BiAlO3 (R-3c); DFT-r2SCAN; average volume per atom 10.8 Å³/atom
Cr3Nb2Si (P6_3/mmc); DFT-r2SCAN; average volume per atom 13.7 Å³/atom